r²SCAN gives an In atom (bonded to 5 O; 2.17 Å from the defect) at an O vacancy (charge 0; the missing O was bonded to 3 In and 1 Ga; nearest metals In at 1.7 Å, In at 2.2 Å, Ga at 2.2 Å, In at 2.3 Å and Ga at 3.5 Å) in amorphous InGaZnO4 (remark: not checked against measurements; a learned potential made the glass; it may ionize in a larger cell; with the core hole its sign may differ) an initial-state In 1s binding-energy shift (relative to its element's mean in the defect-free film) of 0.28 eV and an initial-state In 1s binding-energy shift (relative to the same atom without the defect) of 0.18 eV.